{"compound": "O5 Pb1 W1", "space_group": "Amm2", "system": "keeping the GeWO₅ lattice", "method": "DFT (PBEsol)", "mean distance to the nearest neighbour [Å]": 1.856, "mean distance from the Pb site to its 5 nearest neighbours [Å]": 1.968}